{"formula": "trigonal AlGaIn4P6", "sg": "P3m1, No. 156", "xc": "PET-OMAD-S (machine-learned potential)", "atomic volume [Å^3/atom]": 23.7}
{"formula": "δ′-NbN", "sg": "P63/mmc", "xc": "r2SCAN", "min. optical phonon freq. at Γ (imag. as negative) [1/cm]": 175.1}